Calculations on the reaction GeH2(g) + Cl* → GeH2Cl* (insertion in a surface bond) at a surface Si atom on Cl-covered Si(001)-2×1 (2.36 nm² cell) with transition-state theory on rev-vdW-DF2//r2SCAN+rVV10 (remark: not checked against measurements) yield a log10 of the rate of crossing the barrier in s⁻¹ (from the gas at 1 Torr, per free site, 400 °C) of 3.3, a log10 of the rate of crossing the barrier in s⁻¹ (from the gas at 1 Torr, per free site, 600 °C) of 3.0, a log10 of the rate of crossing the barrier in s⁻¹ (from the gas at 1 Torr, per free site, 800 °C) of 2.8, a log10 of the rate of crossing the barrier in s⁻¹ (from the gas at 1 Torr, per free site, 1000 °C) of 2.7, a log10 of the rate constant of crossing the barrier in s⁻¹ (from the adsorbed state, 400 °C) of 11.9 and a log10 of the rate constant of crossing the barrier in s⁻¹ (from the adsorbed state, 600 °C) of 12.0.
Calculations on the reaction SiHCl3(g) → SiHCl2* + Cl* (dissociative adsorption; SiHCl2 goes to the Si atom and Cl to the Ga atom) at the two atoms of one dimer (bare Si and bare Ga) on H-terminated Si(001)-(2×1) except at the reaction site (surface cell area 2.36 nm²) with transition-state theory on HSE06-D3(BJ)//r2SCAN+rVV10 with a ωB97M-V cluster correction (remark: r2SCAN+rVV10 missed its lab check on barriers) yield a log10 of the rate of crossing the barrier in s⁻¹ (from the gas at 1 Torr, per free site, 400 °C) of -0.2, a log10 of the rate of crossing the barrier in s⁻¹ (from the gas at 1 Torr, per free site, 600 °C) of 0.2, a log10 of the rate of crossing the barrier in s⁻¹ (from the gas at 1 Torr, per free site, 800 °C) of 0.5, a log10 of the rate of crossing the barrier in s⁻¹ (from the gas at 1 Torr, per free site, 1000 °C) of 0.7, a log10 of the rate constant of crossing the barrier in s⁻¹ (from the adsorbed state, 400 °C) of 7.4 and a log10 of the rate constant of crossing the barrier in s⁻¹ (from the adsorbed state, 600 °C) of 8.4.
Calculations on the etch step (*O)3SiF + CH3F(g) → (*O)2SiF2 + *OCH3 (CH3F breaking the Si-O back bond) on F/α-cristobalite SiO2(101) at a coverage of 4.9 nm⁻² (1.63 nm² supercell) with transition-state theory on RPBE//r2SCAN+rVV10 (remark: r2SCAN+rVV10 missed its lab check on barriers) yield a log10 of the rate of crossing the barrier in s⁻¹ (from the gas at 1 Torr, per free site, 25 °C) of -46.6, a log10 of the rate of crossing the barrier in s⁻¹ (from the gas at 1 Torr, per free site, 250 °C) of -25.4 and a log10 of the rate of crossing the barrier in s⁻¹ (from the gas at 1 Torr, per free site, 600 °C) of -13.9.
Calculations on the ligand transfer F* + GeCl4 → Cl* + GeFCl3, which hands Cl to a top Hf atom (originally bonded to 5 F and 3 O) on HfO2(-111) (monoclinic, fluorinated surface, 18.3 F/nm²) (surface unit cell of 1.31 nm²) with transition-state theory on ωB97M-V//r2SCAN+rVV10 (remark: r2SCAN+rVV10 missed its lab check on barriers; the products lie above the transition state; the starting site has a lower form; the surface is metastable, as it has a lower form) yield a log10 of the rate of crossing the barrier in s⁻¹ (from the gas at 1 Torr, per free site, 150 °C) of -6.6, a log10 of the rate of crossing the barrier in s⁻¹ (from the gas at 1 Torr, per free site, 250 °C) of -5.3, a log10 of the rate of crossing the barrier in s⁻¹ (from the gas at 1 Torr, per free site, 350 °C) of -4.3, a log10 of the rate constant of crossing the barrier in s⁻¹ (from the adsorbed state, 150 °C) of -1.1, a log10 of the rate constant of crossing the barrier in s⁻¹ (from the adsorbed state, 250 °C) of 1.2 and a log10 of the rate constant of crossing the barrier in s⁻¹ (from the adsorbed state, 350 °C) of 2.8.
With transition-state theory on rev-vdW-DF2//r2SCAN+rVV10, we obtain for the etch step SF6(g) → 3 F (each on 1 Ru) + SF3 (near the surface, with no covalent bond to it), where the SF3 is held as a cation (SF6 breaking its S-F bond) on bare Ru(0001) surface (surface unit cell of 1.01 nm²) (remark: not checked against measurements) a log10 of the rate of crossing the barrier in s⁻¹ (from the gas at 1 Torr, per free site, 250 °C) of 4.5 and a log10 of the rate of crossing the barrier in s⁻¹ (from the gas at 1 Torr, per free site, 600 °C) of 4.4.
With transition-state theory on HSE06-D3(BJ)//r2SCAN+rVV10, we obtain for the reaction C2H2(g) → C2H2* (addition to dangling bonds; one C atom bonds to each site) at neighbouring atoms of two dimers in one row (bare Ge and bare Ge) on clean Ge(001)-(2×1) (surface cell area 2.56 nm²) (remark: r2SCAN+rVV10 missed its lab check on barriers) a log10 of the rate of crossing the barrier in s⁻¹ (from the gas at 1 Torr, per free site, 300 °C) of -1.7, a log10 of the rate of crossing the barrier in s⁻¹ (from the gas at 1 Torr, per free site, 400 °C) of -1.2, a log10 of the rate of crossing the barrier in s⁻¹ (from the gas at 1 Torr, per free site, 500 °C) of -0.7, a log10 of the rate constant of crossing the barrier in s⁻¹ (from the adsorbed state, 300 °C) of 3.1, a log10 of the rate constant of crossing the barrier in s⁻¹ (from the adsorbed state, 400 °C) of 4.3 and a log10 of the rate constant of crossing the barrier in s⁻¹ (from the adsorbed state, 500 °C) of 5.2.
With transition-state theory on ωB97M-V//r2SCAN+rVV10, we obtain for the reaction Al(CH3)3(g) + H* → Al(CH3)2* + CH4(g) (exchange with a surface group; the molecule's C atom bonds to the surface group's H atom, and the rest of the molecule stays on the surface) at a surface N atom on H-covered GaN(000-1) (H on three top atoms in four, 1.05 nm² cell) (remark: not checked against measurements) a log10 of the rate of crossing the barrier in s⁻¹ (from the gas at 1 Torr, per free site, 700 °C) of 3.3, a log10 of the rate of crossing the barrier in s⁻¹ (from the gas at 1 Torr, per free site, 900 °C) of 2.7, a log10 of the rate of crossing the barrier in s⁻¹ (from the gas at 1 Torr, per free site, 1100 °C) of 2.3, a log10 of the rate constant of crossing the barrier in s⁻¹ (from the adsorbed state, 700 °C) of 5.6, a log10 of the rate constant of crossing the barrier in s⁻¹ (from the adsorbed state, 900 °C) of 7.0 and a log10 of the rate constant of crossing the barrier in s⁻¹ (from the adsorbed state, 1100 °C) of 7.9.
With transition-state theory on rev-vdW-DF2//r2SCAN+rVV10, we obtain for the reaction Ge2H6(g) → GeH3* + GeH3* (dissociative adsorption; GeH3 goes to the Ge atom and GeH3 to the Si atom) at neighbouring atoms of two dimers in one row (bare Si and bare Ge) on otherwise H-covered Si(001)-2×1 (2.36 nm² cell) (remark: r2SCAN+rVV10 missed its lab check on barriers) a log10 of the rate of crossing the barrier in s⁻¹ (from the gas at 1 Torr, per free site, 400 °C) of 2.0, a log10 of the rate of crossing the barrier in s⁻¹ (from the gas at 1 Torr, per free site, 600 °C) of 1.9, a log10 of the rate of crossing the barrier in s⁻¹ (from the gas at 1 Torr, per free site, 800 °C) of 1.9, a log10 of the rate of crossing the barrier in s⁻¹ (from the gas at 1 Torr, per free site, 1000 °C) of 1.9, a log10 of the rate constant of crossing the barrier in s⁻¹ (from the adsorbed state, 400 °C) of 8.0 and a log10 of the rate constant of crossing the barrier in s⁻¹ (from the adsorbed state, 600 °C) of 9.0.
With transition-state theory on r2SCAN+rVV10, we obtain for the etch step CHF3(g) → CHF2 (on 1 Au) + F (on 2 Au) (CHF3 breaking its C-F bond) on bare Au(111) (1.16 nm² cell) (remark: not checked against measurements; a structure isn't fully relaxed) a log10 of the rate of crossing the barrier in s⁻¹ (from the gas at 1 Torr, per free site, 25 °C) of -35.9, a log10 of the rate of crossing the barrier in s⁻¹ (from the gas at 1 Torr, per free site, 250 °C) of -19.1, a log10 of the rate of crossing the barrier in s⁻¹ (from the gas at 1 Torr, per free site, 600 °C) of -10.0, a log10 of the rate constant of crossing the barrier in s⁻¹ (from the adsorbed state, 25 °C) of -29.2 and a log10 of the rate constant of crossing the barrier in s⁻¹ (from the adsorbed state, 250 °C) of -11.2.
With transition-state theory on rev-vdW-DF2//r2SCAN+rVV10, we obtain for the etch step (*N)2(*NH)Si(SH) + H2O(g) → (*N)2Si(OH)(SH)···*NH2 (H2O adding across the Si-N back bond (to *NH)) on (0001) surface of β-Si3N4 terminated by NH2 (6.0 nm⁻²) and NH (6.0 nm⁻²) (1.50 nm² supercell) (remark: r2SCAN+rVV10 missed its lab check on barriers) a log10 of the rate of crossing the barrier in s⁻¹ (from the gas at 1 Torr, per free site, 25 °C) of -20.8, a log10 of the rate of crossing the barrier in s⁻¹ (from the gas at 1 Torr, per free site, 250 °C) of -11.2, a log10 of the rate of crossing the barrier in s⁻¹ (from the gas at 1 Torr, per free site, 600 °C) of -6.0, a log10 of the rate constant of crossing the barrier in s⁻¹ (from the adsorbed state, 25 °C) of -16.2, a log10 of the rate constant of crossing the barrier in s⁻¹ (from the adsorbed state, 250 °C) of -4.2 and a log10 of the rate constant of crossing the barrier in s⁻¹ (from the adsorbed state, 600 °C) of 2.1.
With transition-state theory on r2SCAN+rVV10, we obtain for the reaction SiH4(g) → SiH3* + H* (dissociative adsorption) at the two atoms of one dimer (bare Ge and bare Ge) on clean Si0.75Ge0.25(001)-(2×1), coherently strained to the Si lattice constant (−1.0%) (surface cell area 2.36 nm²) (remark: this method missed its lab check on barriers; one random arrangement of the alloy) a log10 of the rate of crossing the barrier in s⁻¹ (from the gas at 1 Torr, per free site, 400 °C) of 1.5, a log10 of the rate of crossing the barrier in s⁻¹ (from the gas at 1 Torr, per free site, 600 °C) of 2.0, a log10 of the rate of crossing the barrier in s⁻¹ (from the gas at 1 Torr, per free site, 800 °C) of 2.3, a log10 of the rate of crossing the barrier in s⁻¹ (from the gas at 1 Torr, per free site, 1000 °C) of 2.6, a log10 of the rate constant of crossing the barrier in s⁻¹ (from the adsorbed state, 400 °C) of 8.2 and a log10 of the rate constant of crossing the barrier in s⁻¹ (from the adsorbed state, 600 °C) of 9.2.
With transition-state theory on ωB97M-V//r2SCAN+rVV10, we obtain for the reaction SiCl2(g) + CH3* → CH2(SiHCl2)* (insertion in a surface bond) at a surface Si atom on otherwise H-covered 4H-SiC(0001) (a neighbouring Si bears H, 0.98 nm² cell) (remark: not checked against measurements) a log10 of the rate of crossing the barrier in s⁻¹ (from the gas at 1 Torr, per free site, 1100 °C) of -5.4, a log10 of the rate of crossing the barrier in s⁻¹ (from the gas at 1 Torr, per free site, 1350 °C) of -4.2 and a log10 of the rate of crossing the barrier in s⁻¹ (from the gas at 1 Torr, per free site, 1600 °C) of -3.3.